CrRu3 (P63/mmc) / MS0 / cell volume per atom: 12.9 Å^3/atom
MgY3Zn4 (R-3m), indium dopant on a magnesium site (In(Mg)), 1 in 4 / PBEsol / substitution energy E_sub: -0.13 eV
KLi2AcBi2 (P-3m1) / PBEsol / cell volume per atom: 30.9 Å^3/atom
MnHgTe2 (R-3m), (11-20) surface, 5.7 Å film / HSE06 / E_vac − EF: 4.97 eV
tetragonal GeP (I4mm), (110) surface, 5.0 Å film / r2SCAN+D3(BJ) / E_vac − EF: 5.03 eV
Pb4SnSe5 (Immm), (100) surface, 8.6 Å film / GAM / conduction band minimum below the vacuum level: 3.39 eV
Sr3Ir4Sn4 (I-42m), neutral tin-on-iridium antisite defect (Sn(Ir)), 33-atom cell / vdW-DF-C09 / average DOS within approximately ±0.4 eV of the Fermi level: 0.348 states/eV per atom
SrV3O8 (C2/m), (100) surface, 8.6 Å film / PBEsol / ionization potential: 5.22 eV